formula & symmetry & case & functional & remark & result \\
\hline
CaF2-type CoSi$_2$ & - & (111) facet, 12.3 Å film & r2SCAN+rVV10 & doubtful: it includes the strain energy of another functional's geometry & surface energy σ 1.9 J m-2 \\
bridgmanite (MgSiO$_3$) & Pnma & (001) facet, 7.1 Å film & HSE06@PBE & - & VBM depth below vacuum 8.0 eV \\
NiAsSe & P2$_1$3 & - & DFT (PBE) & - & mean density of states in a window of roughly ±0.4 eV centred on E$_F$ 0.501 states/eV per atom \\
AgCd2CCl & Pm & - & r2SCAN meta-GGA & - & lattice constant a 4.429 Å; lattice parameter b 4.574 Å; c lattice constant 4.575 Å \\
HfZrO4 & Pc & neutral Zr vacancy, 24-atom cell, from the pure elements & vdW-DF-C09 & doubtful: it includes the strain energy of another functional's geometry & formation energy E$_f$ 16.4 eV \\
ordered Sn$_{0.5}$Ge$_{0.5}$Te & Pmn2$_1$ & Bi-for-Sn substitution (Bi$_{Sn}$), 12.5% Bi & rev-vdW-DF2 & - & mean density of states in a window of roughly ±0.4 eV centred on E$_F$ 0.137 states/eV per atom \\
wurtzite MgS & P63mc & neutral O interstitial, under +1.6% of biaxial strain in the (0001) plane, 36-atom cell & DFT (PBEsol) & - & maximum change in position of a host atom 0.666 Å \\
YSc$_2$In$_2$N$_5$ & Imm2 & (010) facet, 6.9 Å film & r2SCAN meta-GGA & - & electron affinity (EA) 2.8 eV \\